Calculated properties

Task: estimate the HSE06 result for S_O–Mg_Hf in monoclinic HfO2 (P21/c, No. 14) (charge -1, spin 1/2, on the O site with 3 Hf at a mean 2.08 Å, about C1 symmetry, nucleus: S with 1 O at 2.31 Å, 1 Mg at 2.36 Å and 3 Hf at 2.47 to 2.88 Å, part of the defect and with the most spin) (remark: this charge is never the stable one; the isotropic part lacks core polarization).
Answer: ³³S Fermi contact hyperfine coupling 65.2 MHz and ³³S axial hyperfine coupling constant b (where A∥ = a + 2b) 50.2 MHz

Q: What does HSE06 give for S_N–O_N in wurtzite AlN (P63mc, No. 186) (charge +1, spin 1/2, about C1 symmetry, nucleus: S with 4 Al at 2.21 to 2.28 Å, part of the defect, 2.28 Å from the atom with the most spin) (remark: this charge is never the stable one; the isotropic part lacks core polarization)?
A: The ³³S Fermi contact hyperfine coupling is -0.80 MHz and the ³³S axial hyperfine coupling constant b (where A∥ = a + 2b) is 0.04 MHz.